Simulation summary

RPBE//rev-vdW-DF2 predicts that the surface reaction CHCCHCCH_ads → CHCCHCC_ads + H_ads on IrAl(110), Al/Ir termination (remark: not checked against measurements) has a reaction energy with each species adsorbed separately of 0.15 eV. ωB97M-V/SMD//B3LYP-D4 with 12 explicit outer waters plus a DLPNO-CCSD(T) correction found without them predicts that the reaction [WO₂(C₃H₃O₄)(OH)(H₂O)](aq) ⇌ [WO₂(C₃H₂O₄)(OH)(H₂O)]⁻(aq) + H⁺(aq) (ligand, in any protonation state: malonate) (remark: the same calculation in ωB97M-V/SMD missed its lab check; the method's mean absolute error on like measurements is 1.9 log units) has a pKa (25 °C) of -0.2. PBEsol gives the band of the umbrella of CH3 bonded to Si (3 modes per cell) at the reacting site after the step O-H* + SiMe3Cl → O-SiMe3* + HCl on hydroxyl-terminated α-Al₂O₃(0001) (15.3 μ-OH/nm²) (1.4 nm² cell) (remark: not checked against measurements; the product may have lower forms) an IR intensity per cell with the field normal to the surface of 35 km/mol. LAK on r2SCAN geometries gives an O atom (bonded to 2 In and 1 Zn at 2.02 to 2.18 Å) in amorphous oxide with a metal composition of In:Ga:Zn = 3:1:2 (defect-free, quenched sample 4) (remark: such values missed their lab check; a learned potential made the glass) a C_Q(¹⁷O) of 4.50 MHz. rev-vdW-DF2 predicts that the reaction CH3NH* → CH3N* + H* on Ni/Si-terminated NiSi(010) (axes b < a < c) has a d(N–H) at the transition state for the bond being cleaved of 1.57 Å, an imaginary frequency of the transition state (magnitude, rigid slab) of 875 cm⁻¹, a net Bader charge of the adsorbate at the transition state of -1.18 e and a ZPE(TS) − ZPE(reactant state) of -0.22 eV. HSE06 on r2SCAN geometries predicts that an O atom (bonded to 2 In, 1 Ga and 1 Zn; 3.26 Å from the defect) at an O vacancy (charge 0; the missing O was bonded to 1 In, 1 Ga and 1 Zn; nearest metals Ga at 1.5 Å, In at 1.9 Å, Zn at 3.0 Å, Zn at 3.4 Å and Zn at 3.7 Å) in a-InGaZnO₄ (low density, 5.24 g/cc) (remark: such values missed their lab check; a learned potential made the glass) has a C_Q(¹⁷O) of 3.08 MHz. RPBE ΔSCF on r2SCAN+rVV10 geometries gives a surface Si atom (bonded to 3 Co and 3 Si, and to N of the adsorbate; 0.1 Å below the adsorbate-free surface's top heavy atom) beside intact adsorbed NH2 on CoSi₂(111) without adsorbates, its outer trilayer consisting of one Co plane between two Si planes (coverage 0.91 per nm²) (remark: its lab check passed, but had no case like this) an EB(Si 2p3/2) (EF = 0, calibrated to one experimental line) of 99.55 eV and a Si 2p3/2 binding energy shift relative to the substrate peak of 0.05 eV. one-shot HSE06 on r2SCAN+rVV10 orbitals and geometries gives a free-standing (100) film of 8 cation layers cut from tetragonal (P42/nmc) HfO2 (indexed on a 3.6 × 3.6 × 5.2 Å cell, in-plane lattice relaxed, with areas as cut, bare) (remark: not checked against measurements) a total energy of the corresponding bulk phase relative to the bulk m-phase (P21/c) of 155.5 meV per cation. RPBE//rev-vdW-DF2 predicts that the reaction Ti(N(CH3)2)4(g) + Si2Cl6(g) + H2(g) → TiSi2(s) + 4 CH3NCH2(g) + 6 HCl(g) (remark: this method missed its lab check, putting depositions too far uphill) has a reaction energy without zero-point or thermal corrections of 7.99 eV, a reaction free energy at 200 °C with each gas at 1 bar of 2.49 eV, a reaction free energy at 300 °C with each gas at 1 bar of 1.48 eV and a reaction free energy at 400 °C with each gas at 1 bar of 0.48 eV. transition-state theory on RPBE//r2SCAN+rVV10 gives the etch step Cl(g) → Cl (on the site's own Si), with the surface's Ge-Si (the named bond) parted (the first reaction of Cl• near the Si-Ge back bond of (*Ge)(*Si)SiCl2; once the site has reacted with 1 Cl2; Ge in place of one of the site's Si neighbours) on Cl-terminated Si(100)-(2×1), one Cl per dimer atom (1.18 nm² cell) (remark: r2SCAN+rVV10 missed its lab check on barriers; another bond may react more easily; includes the strain of a crowded layer; semilocal DFT tends to lower or remove radicals' barriers; the path was followed in a higher electronic state; the saddle may be that of another motion) a log10(k/s⁻¹) from the adsorbed state at 25 °C of 6.8 and a log10(k/s⁻¹) from the adsorbed state at 250 °C of 9.1. CCSD(T)//ωB97X-D3(BJ) gives gaseous BF2Cl (name: chlorodifluoroborane) a vertical IP of 12.95 eV and an adiabatic IE of 12.50 eV. r2SCAN+rVV10 predicts that Rh(111) with 25% of its top-layer atoms replaced by Ir (remark: the slab's magnetism may be an artefact; the added element's arrangement is assumed) has a work function of 5.34 eV.